Q: What does r²SCAN+rVV10 give for the P21/c monoclinic phase of ZrO₂ with Ga dopants on 9.38% of cation sites and V co-dopants on 9.38% (relaxed lattice parameters and positions (zero stress), one Zr₂₆Ga₃V₃O₆₄ SQS, no configurational averaging)?
A: The density ρ is 5.651 g/cc and the effective polar-mode frequency is 331 cm-1.

Task: estimate the DFT (PBEsol) result for randomly placed Rh atoms on W sites in tungsten (Im3̄m, #229) (defect-to-lattice-site ratio 3.0:100).
Answer: density ρ 19.5 g/cc and relative volume difference from the pristine crystal with the same number of sites (uncertain by 0.5 percentage points or more) -0.3 %

Task: estimate the r²SCAN+rVV10 result for Tm-substituted m-phase ZrO₂ (P21/c) with a Tm cation fraction of 6.25% and a compensating O-vacancy fraction of 1.56% (relaxed lattice parameters and positions (zero stress), one Zr₃₀Tm₂O₆₃ SQS, no configurational averaging).
Answer: density ρ 5.999 g/cc and effective polar-mode frequency 345 cm-1

Task: estimate the DFT (PBEsol) result for randomly placed Sn atoms on Ta sites in tantalum (Im3̄m, #229) (defect-to-lattice-site ratio 12.0:100).
Answer: density ρ 16.1 g/cc and relative volume difference from the pristine crystal with the same number of sites (uncertain by 0.5 percentage points or more) 2.3 %

Q: What does r²SCAN+rVV10 give for the P21/c monoclinic phase of Hf₀.₅Zr₀.₅O₂ with Sc dopants on 9.38% of cation sites and V co-dopants on 9.38% (relaxed lattice parameters and positions (zero stress), one Hf₁₃Zr₁₃Sc₃V₃O₆₄ SQS, no configurational averaging)?
A: The density ρ is 7.286 g/cc and the effective polar-mode frequency is 325 cm-1.

Q: What does DFT (PBEsol) give for randomly placed Sn atoms on Mo sites in molybdenum (Im3̄m, #229) (defect-to-lattice-site ratio 6.0:100)?
A: The density ρ is 10.5 g/cc and the relative volume difference from the pristine crystal with the same number of sites (uncertain by 0.5 percentage points or more) is 1.6 %.